Computed values

compound  symmetry  system  method  result
Sr2Y2AgAuSe6  #38  -  r2SCAN meta-GGA  effective mass of electrons 0.83 m_e
Pd2In3  P-3m1  +2.4% uniaxial strain along [0001]  TM  density of states within about 0.2 eV of the Fermi energy 0.284 states/eV per atom; uniaxial stress (+ tensile, − compressive) 3.403 GPa